LAK run on La₈O₈TeSSe₂ in C2/m (remark: doubtful: it includes the strain energy of another functional's geometry) finished: alloy formation enthalpy from the P2/m parent compounds La₄O₄SSe and La₄O₄TeSe = 11.23 meV per atom
HSEsol run on MgZnO2 in R3m, (11-20) surface, 6.5 Å film finished: ionisation energy = 6.84 eV
LDA run on Cs₂AgYF₆ in Fm3̄m, Y_Ag⁰ center, 40-atom supercell, elemental reference states finished: defect formation enthalpy ΔHf = -2.27 eV
PBE run on CrBO₃ in R3̄c, Cl_O center, doped with 16.7% chlorine finished: total magnetic moment per cell = 7 Bohr magnetons, maximum site-projected spin moment = 3.584 Bohr magnetons